rev-vdW-DF2 gives CH<sub>2</sub>CH(O)CH<sub>2</sub>NC on Ni-terminated delta-Ni<sub>2</sub>Si(100) (axes b < a < c) a net charge of the adsorbed species by Bader analysis of -1.11 e, an adsorbate-induced work function change, one adsorbate per 1.05 nm² of -0.63 eV and a highest adsorbate normal-mode frequency (harmonic approximation) of 2989 1/cm.